Computed values

1. polar orthorhombic ZrO₂ (space group 29) with cation-site Y at 6.25% and compensating O vacancies on 1.56% of the O sublattice, lattice-matched to the polar phase's (111) plane under 0% biaxial strain, own minimum-energy orientation, cation disorder from a single Zr₃₀Y₂O₆₃ SQS: HSE06 on r2SCAN+rVV10 geometries (remark: not checked against measurements) HOMO energy relative to the polar Pca2_1 film, anion-aligned 0.00 eV, CBM position referenced to the CBM of the polar Pca21 film, using anion alignment 0.00 eV
2. Sr-doped tetragonal (P42/nmc) HfO₂ with Sr on 3.12% of cation sites and compensating vacancies on 1.56% of O sites, lattice-matched to the polar phase's (111) plane under +1% biaxial strain, own minimum-energy orientation, cation disorder from a single Hf₃₁SrO₆₃ SQS: HSE06 on r2SCAN+rVV10 geometries (remark: not checked against measurements; the tetragonal cell is distorted, and is tetragonal only on average) HOMO energy relative to the polar Pca2_1 film, anion-aligned 0.02 eV, CBM position referenced to the CBM of the polar Pca21 film, using anion alignment 0.68 eV
3. HfO₂ with the monoclinic P21/c structure, Ca acceptors on 3.12% of the cation sublattice, O-site vacancies (1.56%) providing charge compensation, lattice-matched to the polar phase's (111) plane under -2% biaxial strain, own minimum-energy orientation, cation disorder from a single Hf₃₁CaO₆₃ SQS: HSE06 on r2SCAN+rVV10 geometries (remark: not checked against measurements; the monoclinic phase is strongly distorted) HOMO energy relative to the polar Pca2_1 film, anion-aligned 0.02 eV, CBM position referenced to the CBM of the polar Pca21 film, using anion alignment 0.25 eV
4. tetragonal (P42/nmc) Hf0.5Zr0.5O2 with Ti on 6.25% of the cation sites, clamped to the polar phase's (111) plane at -3% biaxial strain, in its own lowest orientation, one quasi-random Hf15Zr15Ti2O64 cell: HSE06 on r2SCAN+rVV10 geometries (remark: not checked against measurements; the tetragonal cell is distorted, and is tetragonal only on average) HOMO energy relative to the polar Pca2_1 film, anion-aligned -0.14 eV, CBM position referenced to the CBM of the polar Pca21 film, using anion alignment -0.19 eV
5. antipolar Pbca-HfO₂ with 6.25% of the host cations replaced by aluminum and 1.56% of the oxygen sites left vacant to compensate, lattice-matched to the polar phase's (001) plane under 0% biaxial strain, own minimum-energy orientation, cation disorder from a single Hf₃₀Al₂O₆₃ SQS: HSE06 on r2SCAN+rVV10 geometries (remark: not checked against measurements) HOMO energy relative to the polar Pca2_1 film, anion-aligned 0.07 eV, CBM position referenced to the CBM of the polar Pca21 film, using anion alignment 0.02 eV
6. tetragonal (P42/nmc) ZrO2 with Sr on 3.12% of the cation sites and compensating vacancies on 1.56% of the O sites, clamped to the polar phase's (111) plane at -1% biaxial strain, in its own lowest orientation, one quasi-random Zr31SrO63 cell: HSE06 on r2SCAN+rVV10 geometries (remark: not checked against measurements) HOMO energy relative to the polar Pca2_1 film, anion-aligned -0.06 eV, CBM position referenced to the CBM of the polar Pca21 film, using anion alignment 0.43 eV
7. Hf₀.₅Zr₀.₅O₂ with the monoclinic P21/c structure, Mg acceptors on 3.12% of the cation sublattice, O-site vacancies (1.56%) providing charge compensation, lattice-matched to the polar phase's (001) plane under -2% biaxial strain, own minimum-energy orientation, cation disorder from a single Zr₁₆Hf₁₅MgO₆₃ SQS: HSE06 on r2SCAN+rVV10 geometries (remark: not checked against measurements) HOMO energy relative to the polar Pca2_1 film, anion-aligned -0.08 eV, CBM position referenced to the CBM of the polar Pca21 film, using anion alignment 0.05 eV
8. antipolar orthorhombic (Pbca) ZrO2 with Ba on 3.12% of the cation sites and compensating vacancies on 1.56% of the O sites, clamped to the polar phase's (111) plane at -2% biaxial strain, in its own lowest orientation, one quasi-random Zr31BaO63 cell: HSE06 on r2SCAN+rVV10 geometries (remark: not checked against measurements) HOMO energy relative to the polar Pca2_1 film, anion-aligned -0.06 eV, CBM position referenced to the CBM of the polar Pca21 film, using anion alignment 0.00 eV
9. Al-doped tetragonal (P42/nmc) Hf₀.₅Zr₀.₅O₂ with Al on 6.25% of cation sites and compensating vacancies on 1.56% of O sites, lattice-matched to the polar phase's (111) plane under -1% biaxial strain, own minimum-energy orientation, cation disorder from a single Hf₁₅Zr₁₅Al₂O₆₃ SQS: HSE06 on r2SCAN+rVV10 geometries (remark: not checked against measurements; the tetragonal cell is distorted, and is tetragonal only on average) HOMO energy relative to the polar Pca2_1 film, anion-aligned -0.13 eV, CBM position referenced to the CBM of the polar Pca21 film, using anion alignment 0.33 eV
10. silicon-doped HfO₂, monoclinic P21/c polymorph, 6.25% cation-site doping, lattice-matched to the polar phase's (001) plane under -1% biaxial strain, own minimum-energy orientation, cation disorder from a single Hf₃₀Si₂O₆₄ SQS: HSE06 on r2SCAN+rVV10 geometries (remark: not checked against measurements; the monoclinic phase is strongly distorted) HOMO energy relative to the polar Pca2_1 film, anion-aligned 0.00 eV, CBM position referenced to the CBM of the polar Pca21 film, using anion alignment -0.13 eV
11. HfO₂ (Pca2₁), on a (011) polar-phase template at -2% epitaxial strain, each phase in its own minimum-energy orientation: HSE06 on r2SCAN+rVV10 geometries (remark: not checked against measurements) HOMO energy relative to the polar Pca2_1 film, anion-aligned 0.00 eV, CBM position referenced to the CBM of the polar Pca21 film, using anion alignment 0.00 eV
12. polar orthorhombic Hf₀.₅Zr₀.₅O₂ (space group 29) with cation-site La at 6.25% and compensating O vacancies on 1.56% of the O sublattice, lattice-matched to the polar phase's (111) plane under 0% biaxial strain, own minimum-energy orientation, cation disorder from a single Hf₁₅Zr₁₅La₂O₆₃ SQS: HSE06 on r2SCAN+rVV10 geometries (remark: not checked against measurements) HOMO energy relative to the polar Pca2_1 film, anion-aligned 0.00 eV, CBM position referenced to the CBM of the polar Pca21 film, using anion alignment 0.00 eV